DFT results

| crystal | system | theory | remark | result |
|---|---|---|---|---|
| an adlayer of SiF on Si-terminated TaSi2(10-12) | 1.53 nm² cell | rev-vdW-DF2 | not checked against measurements; the surface itself rearranges; lies above a mixture of thinner and denser layers in rev-vdW-DF2 | mean formation energy per adsorbate at 5.9 per nm², referenced to HF(g), SiH4(g) and H2(g) -1.62 eV |
| an adlayer of CH on Al-terminated γ-TiAl(110) | 1.37 nm² cell | optB88-vdW//rev-vdW-DF2 | not checked against measurements | mean formation energy per adsorbate at 0.7 per nm², against CH4(g) and H2(g) 0.67 eV; mean formation energy per adsorbate at 2.2 per nm², against CH4(g) and H2(g) 0.65 eV; mean formation energy per adsorbate at 4.4 per nm², against CH4(g) and H2(g) 0.80 eV; mean formation energy per adsorbate at 6.6 per nm², against CH4(g) and H2(g) 1.01 eV |
| an adlayer of atomic B on Ni(111) | 0.85 nm² cell | rev-vdW-DF2 | not checked against measurements; the surface itself rearranges; may be far too high, as forms that rebuild the surface were set aside; the thin slab's top layer has slid | mean formation energy per adsorbate at 15.3 per nm², against BH3(g) and H2(g) -1.26 eV |
| C5H5 adsorbate layer on CoSi(100) terminated by both Co and Si | supercell area of 1.56 nm² | optB88-vdW//rev-vdW-DF2 | not checked against measurements | mean formation energy per adsorbate at 5.1 per nm², against CH4(g) and H2(g) 5.80 eV |
| CN-covered Ru(10-11) | supercell area of 0.93 nm² | RPBE//rev-vdW-DF2 | - | mean formation energy per adsorbate at 1.1 per nm², referenced to CH4(g), NH3(g) and H2(g) 1.79 eV; mean formation energy per adsorbate at 2.2 per nm², referenced to CH4(g), NH3(g) and H2(g) 1.80 eV; mean formation energy per adsorbate at 3.2 per nm², referenced to CH4(g), NH3(g) and H2(g) 1.85 eV; mean formation energy per adsorbate at 4.3 per nm², referenced to CH4(g), NH3(g) and H2(g) 1.97 eV; mean formation energy per adsorbate at 5.4 per nm², referenced to CH4(g), NH3(g) and H2(g) 2.16 eV; mean formation energy per adsorbate at 7.6 per nm², referenced to CH4(g), NH3(g) and H2(g) 2.44 eV |
| H adatom layer on NiSi(111) terminated by both Ni and Si atoms | supercell area of 1.16 nm² | rev-vdW-DF2 | not checked against measurements | average formation energy per adsorbate at a coverage of 0.9 nm⁻², relative to gas-phase H2 -0.61 eV; average formation energy per adsorbate at a coverage of 2.6 nm⁻², relative to gas-phase H2 -0.61 eV; average formation energy per adsorbate at a coverage of 5.2 nm⁻², relative to gas-phase H2 -0.42 eV; average formation energy per adsorbate at a coverage of 7.8 nm⁻², relative to gas-phase H2 -0.27 eV; average formation energy per adsorbate at a coverage of 13.0 nm⁻², relative to gas-phase H2 -0.19 eV; average formation energy per adsorbate at a coverage of 15.5 nm⁻², relative to gas-phase H2 -0.12 eV |
| MeCp adlayer on the Ir(111) surface | supercell area of 1.61 nm² | optB88-vdW//rev-vdW-DF2 | not checked against measurements; a forced packing, past saturation | mean formation energy per adsorbate at 4.3 per nm², against CH4(g) and H2(g) 5.85 eV |
| C5H5 adsorbate layer on NiAl(110) terminated by both Al and Ni | supercell area of 1.64 nm² | r²SCAN+rVV10//rev-vdW-DF2 | not checked against measurements | mean formation energy per adsorbate at 0.6 per nm², against CH4(g) and H2(g) 5.92 eV; mean formation energy per adsorbate at 1.2 per nm², against CH4(g) and H2(g) 5.96 eV; mean formation energy per adsorbate at 1.8 per nm², against CH4(g) and H2(g) 6.05 eV; mean formation energy per adsorbate at 2.4 per nm², against CH4(g) and H2(g) 6.13 eV; mean formation energy per adsorbate at 3.0 per nm², against CH4(g) and H2(g) 6.27 eV; mean formation energy per adsorbate at 4.3 per nm², against CH4(g) and H2(g) 6.42 eV |
| Mo5Si3(110)-Si surface carrying an atomic Mo adlayer | supercell area of 1.01 nm² | RPBE//rev-vdW-DF2 | not checked against measurements; lies above a mixture of thinner and denser layers in rev-vdW-DF2 | average formation energy per adsorbate at a coverage of 4.0 nm⁻², relative to bulk Mo 0.99 eV; average formation energy per adsorbate at a coverage of 6.0 nm⁻², relative to bulk Mo 0.81 eV; average formation energy per adsorbate at a coverage of 8.0 nm⁻², relative to bulk Mo 0.79 eV; average formation energy per adsorbate at a coverage of 9.9 nm⁻², relative to bulk Mo 0.71 eV; average formation energy per adsorbate at a coverage of 11.9 nm⁻², relative to bulk Mo 0.59 eV |
| an adlayer of Cp on Si-terminated NiSi2(111) | 1.15 nm² cell | RPBE//rev-vdW-DF2 | not checked against measurements; a forced packing, past saturation | mean formation energy per adsorbate at 6.1 per nm², against CH4(g) and H2(g) 8.05 eV |
| layer of adsorbed SiCl on Si-terminated hexagonal MoSi2(10-11) | supercell area of 1.07 nm² | RPBE//rev-vdW-DF2 | not checked against measurements; at best metastable in rev-vdW-DF2 | mean formation energy per adsorbate at 11.2 per nm², referenced to SiH4(g), HCl(g) and H2(g) -0.13 eV |
| CHC adlayer on the Al-terminated RuAl (100) facet | supercell area of 1.07 nm² | r²SCAN+rVV10//rev-vdW-DF2 | not checked against measurements | mean formation energy per adsorbate at 0.9 per nm², against CH4(g) and H2(g) 3.90 eV; mean formation energy per adsorbate at 1.9 per nm², against CH4(g) and H2(g) 3.89 eV; mean formation energy per adsorbate at 3.7 per nm², against CH4(g) and H2(g) 3.87 eV; mean formation energy per adsorbate at 5.6 per nm², against CH4(g) and H2(g) 3.87 eV; mean formation energy per adsorbate at 7.4 per nm², against CH4(g) and H2(g) 3.89 eV; mean formation energy per adsorbate at 8.4 per nm², against CH4(g) and H2(g) 3.92 eV |
| SiH-covered Rh(211) | supercell area of 1.07 nm² | r²SCAN+rVV10//rev-vdW-DF2 | the slab's lower magnetic state isn't used | mean formation energy per adsorbate at 0.9 per nm², against SiH4(g) and H2(g) -2.93 eV; mean formation energy per adsorbate at 3.7 per nm², against SiH4(g) and H2(g) -2.84 eV; mean formation energy per adsorbate at 5.6 per nm², against SiH4(g) and H2(g) -2.65 eV; mean formation energy per adsorbate at 7.5 per nm², against SiH4(g) and H2(g) -2.43 eV; mean formation energy per adsorbate at 9.4 per nm², against SiH4(g) and H2(g) -2.29 eV; mean formation energy per adsorbate at 11.2 per nm², against SiH4(g) and H2(g) -2.16 eV |
| adlayer of atomic F on Si-terminated IrSi(011) (axes b < a < c) | supercell area of 1.57 nm² | rev-vdW-DF2 | not checked against measurements; the surface itself rearranges | average formation energy per adsorbate at a coverage of 5.7 nm⁻², relative to gas-phase F2 -4.11 eV; average formation energy per adsorbate at a coverage of 6.4 nm⁻², relative to gas-phase F2 -4.00 eV |
| an adlayer of atomic Mo on Mo(111) | 1.2 nm² cell | rev-vdW-DF2 | not checked against measurements; a forced packing, past saturation | average formation energy per adsorbate at a coverage of 18.3 nm⁻², relative to bulk Mo 0.25 eV |
| an adlayer of acac on Cu(111) | 0.9 nm² cell, acac: acetylacetonate | optB88-vdW//rev-vdW-DF2 | not checked against measurements | mean formation energy per adsorbate at 1.1 per nm², referenced to CH4(g), H2O(g) and H2(g) 4.75 eV; mean formation energy per adsorbate at 2.2 per nm², referenced to CH4(g), H2O(g) and H2(g) 4.64 eV; mean formation energy per adsorbate at 3.3 per nm², referenced to CH4(g), H2O(g) and H2(g) 4.69 eV; mean formation energy per adsorbate at 4.4 per nm², referenced to CH4(g), H2O(g) and H2(g) 4.94 eV; mean formation energy per adsorbate at 5.5 per nm², referenced to CH4(g), H2O(g) and H2(g) 5.48 eV |
| adsorbed layer of C atoms on W(110) | supercell area of 1.14 nm² | rev-vdW-DF2 | the surface itself rearranges | mean formation energy per adsorbate at 7.0 per nm², against CH4(g) and H2(g) 0.82 eV; mean formation energy per adsorbate at 10.5 per nm², against CH4(g) and H2(g) 0.99 eV; mean formation energy per adsorbate at 12.3 per nm², against CH4(g) and H2(g) 1.11 eV; mean formation energy per adsorbate at 13.2 per nm², against CH4(g) and H2(g) 1.16 eV |
| an adlayer of atomic Cl on Si-terminated TiSi(210) (axes b < c < a) | 0.97 nm² cell | optB88-vdW//rev-vdW-DF2 | not checked against measurements | average formation energy per adsorbate at a coverage of 8.2 nm⁻², relative to gas-phase Cl2 -2.04 eV; average formation energy per adsorbate at a coverage of 10.3 nm⁻², relative to gas-phase Cl2 -1.79 eV |
| CH2CHCH2 adsorbed on Ni-terminated δ-Ni2Si(100) (axes b < a < c) | supercell area of 1.05 nm² | r²SCAN+rVV10//rev-vdW-DF2 | not checked against measurements | mean formation energy per adsorbate at 6.7 per nm², against CH4(g) and H2(g) 3.25 eV |
| Ti/C49-TiSi2(021) (atomic adlayer, Si-terminated substrate, a < c < b) | supercell area of 1.36 nm² | RPBE//rev-vdW-DF2 | not checked against measurements; may include the slab's own magnetism | average formation energy per adsorbate at a coverage of 18.4 nm⁻², relative to bulk Ti -0.06 eV |
| layer of C adatoms on Si-terminated ZrSi2(021) (lattice parameters c < a < b) | supercell area of 0.92 nm² | RPBE//rev-vdW-DF2 | not checked against measurements; the surface itself rearranges | mean formation energy per adsorbate at 8.7 per nm², against CH4(g) and H2(g) 2.29 eV; mean formation energy per adsorbate at 10.9 per nm², against CH4(g) and H2(g) 2.33 eV; mean formation energy per adsorbate at 12.0 per nm², against CH4(g) and H2(g) 2.48 eV |
| adlayer of Cp on Mo/N-terminated β-Mo2N(001) | supercell area of 1.08 nm² | RPBE//rev-vdW-DF2 | not checked against measurements | mean formation energy per adsorbate at 0.9 per nm², against CH4(g) and H2(g) 5.86 eV; mean formation energy per adsorbate at 1.9 per nm², against CH4(g) and H2(g) 5.90 eV; mean formation energy per adsorbate at 2.8 per nm², against CH4(g) and H2(g) 6.10 eV; mean formation energy per adsorbate at 3.7 per nm², against CH4(g) and H2(g) 6.37 eV; mean formation energy per adsorbate at 4.6 per nm², against CH4(g) and H2(g) 6.89 eV |
| an adlayer of Al(CH3) on Al/Rh-terminated RhAl(110) | 1.01 nm² cell | optB88-vdW//rev-vdW-DF2 | not checked against measurements | mean formation energy per adsorbate at 8.9 per nm², against Al(s), CH4(g) and H2(g) -0.48 eV |
| adlayer of Me-amd on Si-terminated CoSi2(111) | 1.49 nm² cell, Me-amd: N,N'-dimethylacetamidinate | rev-vdW-DF2 | not checked against measurements; the surface itself rearranges; the thin slab's top layer has slid | mean formation energy per adsorbate at 4.0 per nm², referenced to CH4(g), NH3(g) and H2(g) 3.68 eV |
| SiF adlayer on the Si-terminated Mo3Si (110) facet | supercell area of 1.35 nm² | RPBE//rev-vdW-DF2 | not checked against measurements; at best metastable in rev-vdW-DF2; a forced packing, past saturation | mean formation energy per adsorbate at 14.0 per nm², referenced to HF(g), SiH4(g) and H2(g) -0.46 eV |
| CH2CHCH2/RhSi(011) adlayer system with Si termination (MnP-type, b < a < c) | supercell area of 1.58 nm² | RPBE//rev-vdW-DF2 | not checked against measurements; lies above a mixture of thinner and denser layers in rev-vdW-DF2 | mean formation energy per adsorbate at 6.9 per nm², against CH4(g) and H2(g) 4.17 eV |
| OH adlayer on the Al-terminated Al3Ti (110) facet | supercell area of 1.4 nm² | r²SCAN+rVV10//rev-vdW-DF2 | not checked against measurements; lies above a mixture of thinner and denser layers in rev-vdW-DF2 | mean formation energy per adsorbate at 2.1 per nm², against H2O(g) and H2(g) -1.42 eV; mean formation energy per adsorbate at 4.3 per nm², against H2O(g) and H2(g) -1.42 eV |
| layer of adsorbed CH2CHCH2 on the Si-terminated PtSi(011) slab (axes labelled so that b < a < c) | supercell area of 1.58 nm² | RPBE//rev-vdW-DF2 | not checked against measurements | mean formation energy per adsorbate at 6.3 per nm², against CH4(g) and H2(g) 3.59 eV |
| BH-covered Pt(111) | supercell area of 1.29 nm² | r²SCAN+rVV10//rev-vdW-DF2 | - | mean formation energy per adsorbate at 0.8 per nm², against BH3(g) and H2(g) -2.52 eV; mean formation energy per adsorbate at 2.3 per nm², against BH3(g) and H2(g) -2.48 eV; mean formation energy per adsorbate at 4.7 per nm², against BH3(g) and H2(g) -2.39 eV; mean formation energy per adsorbate at 7.0 per nm², against BH3(g) and H2(g) -2.31 eV; mean formation energy per adsorbate at 9.3 per nm², against BH3(g) and H2(g) -2.20 eV; mean formation energy per adsorbate at 11.7 per nm², against BH3(g) and H2(g) -2.08 eV |
| (CH3)3CN/t-WSi2(112), Si-terminated surface | supercell area of 1.66 nm² | optB88-vdW//rev-vdW-DF2 | not checked against measurements; lies above a mixture of thinner and denser layers in rev-vdW-DF2 | mean formation energy per adsorbate at 3.0 per nm², referenced to CH4(g), NH3(g) and H2(g) 1.96 eV |
| CH3O(ads) on IrAl(110), mixed Al–Ir termination | supercell area of 1.02 nm² | optB88-vdW//rev-vdW-DF2 | not checked against measurements; the surface itself rearranges; at best metastable in rev-vdW-DF2; may be far too high, as forms that rebuild the surface were set aside | mean formation energy per adsorbate at 12.7 per nm², referenced to CH4(g), H2O(g) and H2(g) 0.83 eV |
| aluminum adlayer on Al3Sc(111) with mixed Al/Sc termination | supercell area of 1.16 nm² | rev-vdW-DF2 | not checked against measurements; lies above a mixture of thinner and denser layers in rev-vdW-DF2 | average formation energy per adsorbate at a coverage of 3.4 nm⁻², relative to bulk Al 0.18 eV; average formation energy per adsorbate at a coverage of 5.2 nm⁻², relative to bulk Al 0.05 eV; average formation energy per adsorbate at a coverage of 6.9 nm⁻², relative to bulk Al 0.01 eV; average formation energy per adsorbate at a coverage of 8.6 nm⁻², relative to bulk Al -0.03 eV; average formation energy per adsorbate at a coverage of 10.3 nm⁻², relative to bulk Al -0.03 eV; average formation energy per adsorbate at a coverage of 12.1 nm⁻², relative to bulk Al -0.04 eV |